Computed values

Task: estimate the GFN1-xTB (tight binding) result for GaAlPAs (#156) (+1.5% biaxial strain in the (0001) plane).
Answer: ΔE vs. the undeformed cell 4.318 meV per atom and mean in-plane normal stress in the tension-positive convention 2.035 GPa